First-principles data

| crystal | space group | case | method | lowest calculated energy vs. the NN pair (charge +2, separation 3.22 Å) [eV] | lowest calculated energy vs. the NN pair (charge +2, separation 3.43 Å) [eV] | lowest calculated energy vs. the NN pair (charge +2, separation 3.56 Å) [eV] | lowest calculated energy vs. the NN pair (charge +2, separation 3.86 Å) [eV] | lowest calculated energy vs. the NN pair (charge +2, separation 4.16 Å) [eV] | lowest calculated energy vs. the NN pair (charge +2, separation 4.33 Å) [eV] |
|---|---|---|---|---|---|---|---|---|---|
| α-Al2O3 | R-3c | Cl on O's site next to Hf on Al's site | r²SCAN | -0.25 | -0.23 | -0.11 | -0.06 | -0.05 | -0.08 |